v2-sregTM predicts that Fr₂CuCl₅ (P4/mmm) has a D(E) averaged from about 0.2 eV below to about 0.2 eV above EF of 0.440 states/eV per atom, a spin polarization near the Fermi level of 66.80 % and a max. atomic spin moment ms of 0.348 Bohr magnetons.
WC predicts that Ti₂PtRuSi₂ (Pmn2₁) (remark: doubtful: it includes the strain energy of another functional's geometry) has a formation energy per atom of -0.95 eV/atom.
PBEsol gives Te₂P₂S (R3̄m) a harmonic mean of the directional hole effective masses of 0.246 m_e.
LDA gives VBiO₅ (C2/c) (+0.75% biaxial strain in the (001) plane) an energy relative to the unstrained structure of 0.358 meV atom⁻¹ and an average of the two in-plane principal stresses (tension taken as positive) of 0.520 GPa.